Sc₅MnPd₄ (space group P4/mmm), without spin polarization | DFT (r2SCAN) (remark: doubtful) | ΔE vs. FM start 786.7 meV per Mn atom
ordered Hf₀.₈Zr₀.₂Mn (space group P4/mmm), opposite spins on successive (110) layers | DFT (PBEsol) (remark: doubtful: the reference from which the result counts may be unsound) | ΔE vs. FM start 2.42 meV per Mn atom
Y₂ZnMnO₆ (space group C2/m), without spin polarization | optB88-vdW (remark: doubtful: it includes the strain energy of another functional's geometry) | ΔE vs. FM start 1583 meV per Mn atom
Mn₂Au₁₀AlIn (space group I4/mmm), without spin polarization | DFT-LDA (remark: doubtful: it includes the strain energy of another functional's geometry) | ΔE vs. FM start 1451 meV per Mn atom
MnNb2S4Se2 (space group P3m1), no spin | rev-vdW-DF2 (remark: doubtful: it includes the strain energy of another functional's geometry) | ΔE vs. FM start 44.54 meV per Mn atom
Mn₃Pd₇ (space group C2/m), without spin polarization | DFT-LDA (remark: doubtful: it includes the strain energy of another functional's geometry) | ΔE vs. FM start 804.5 meV per Mn atom
manganese trifluoride (space group Pm-3m), opposite spins on successive (110) layers | DFT (r2SCAN) (remark: doubtful: it includes the strain energy of another functional's geometry) | ΔE vs. FM start 327.3 meV per Mn atom
NbMnAl (space group P6₃/mmc), without spin polarization | RPA@PBEsol (remark: doubtful: it includes the strain energy of another functional's geometry) | ΔE vs. FM start 375.5 meV per Mn atom
Hf₂Mn₄Al₃ (space group P-3m1), opposite spins on successive (11-20) layers | MS-B86bl (remark: doubtful: it includes the strain energy of another functional's geometry) | ΔE vs. FM start 28.29 meV per Mn atom
MnGe₄S₅ (space group I4), without spin polarization | optB88-vdW (remark: doubtful: it includes the strain energy of another functional's geometry) | ΔE vs. FM start 1900 meV per Mn atom
LaMnSiN (space group P4/nmm), without spin polarization | HSE12 (remark: doubtful: it includes the strain energy of another functional's geometry) | ΔE vs. FM start 1483 meV per Mn atom
Mn2Ag2AsS6 (space group C2/m), spins alternating (100) planes | DFT (r2SCAN) (remark: doubtful: it includes the strain energy of another functional's geometry) | ΔE vs. FM start -46.63 meV per Mn atom
Rb2MgMnF6 (space group Fm-3m), no spin | DFT (r2SCAN) | ΔE vs. FM start 3851 meV per Mn atom
Ba₂MnNbO₆ (space group Fm-3m), opposite spins on successive (111) layers | r2SCAN+rVV10 (remark: doubtful: it includes the strain energy of another functional's geometry) | ΔE vs. FM start 180.5 meV per Mn atom
Mn₆Bi₂P (space group P-62m), without spin polarization | optB88-vdW (remark: doubtful: it includes the strain energy of another functional's geometry) | ΔE vs. FM start 511.0 meV per Mn atom
Ca₂MnSe₃ (space group Cmcm), without spin polarization | DFT (r2SCAN) | ΔE vs. FM start 2903 meV per Mn atom
ZnMn₂SnO₆ (space group R3), without spin polarization | r2SCAN+rVV10 (remark: doubtful: it includes the strain energy of another functional's geometry) | ΔE vs. FM start 2064 meV per Mn atom
Mn₂Pd₃Al (space group P4mm), without spin polarization | DFT (r2SCAN) (remark: doubtful: it includes the strain energy of another functional's geometry) | ΔE vs. FM start 1866 meV per Mn atom
hexagonal rubidium hexafluoromanganate(IV), without spin polarization | WC (remark: doubtful: it includes the strain energy of another functional's geometry) | ΔE vs. FM start 2010 meV per Mn atom
Sr₃MnN₃ (space group P6₃/m), without spin polarization | mBEEF (remark: doubtful: it includes the strain energy of another functional's geometry) | ΔE vs. FM start 425.7 meV per Mn atom
La₂MnPt₃As₄ (space group P-4m2), opposite spins on successive (110) layers | hybrid DFT (HSE06) (remark: doubtful: it includes the strain energy of another functional's geometry) | ΔE vs. FM start 36.97 meV per Mn atom
MnS₆F₂ (space group C2/m), opposite spins on successive (001) layers | BEEF-vdW (remark: doubtful: it includes the strain energy of another functional's geometry) | ΔE vs. FM start -12.08 meV per Mn atom
HfMn₂Ga₅ (space group I4/mmm), opposite spins on successive (110) layers | BEEF-vdW (remark: doubtful: it includes the strain energy of another functional's geometry) | ΔE vs. FM start 147.6 meV per Mn atom
Mg₂MnCl₆ (space group C2/m), without spin polarization | DFT (r2SCAN) (remark: doubtful: it includes the strain energy of another functional's geometry) | ΔE vs. FM start 3309 meV per Mn atom
Mn₅Pt₄Au (space group P4/mmm), without spin polarization | BLYP (remark: doubtful: it includes the strain energy of another functional's geometry) | ΔE vs. FM start 970.3 meV per Mn atom
thortveitite-type manganese(II) pyroarsenate, opposite spins on successive (100) layers | hybrid DFT (HSE06) (remark: doubtful: it includes the strain energy of another functional's geometry) | ΔE vs. FM start -3.31 meV per Mn atom
Ni2In-type Mn₂Sn (space group P6₃/mmc), without spin polarization | DFT-LDA (remark: doubtful: it includes the strain energy of another functional's geometry) | ΔE vs. FM start 210.7 meV per Mn atom
Pt₂PdMn₃ (space group P3m1), opposite spins on successive (11-20) layers | vdW-DF-C09 (remark: doubtful: it includes the strain energy of another functional's geometry) | ΔE vs. FM start -274.6 meV per Mn atom
YMn₂C₂ (space group I4/mmm), without spin polarization | DFT-LDA (remark: doubtful: it includes the strain energy of another functional's geometry) | ΔE vs. FM start -4.38 meV per Mn atom
Cd₄MnS₄Se (space group I-4), without spin polarization | DFT (r2SCAN) | ΔE vs. FM start 3409 meV per Mn atom
MnO₄ (space group P2/m), opposite spins on successive (100) layers | TM (remark: doubtful: it includes the strain energy of another functional's geometry) | ΔE vs. FM start 174.6 meV per Mn atom
MnGeSe4 (space group C2/m), no spin | DFT-LDA (remark: doubtful: it includes the strain energy of another functional's geometry) | ΔE vs. FM start 297.7 meV per Mn atom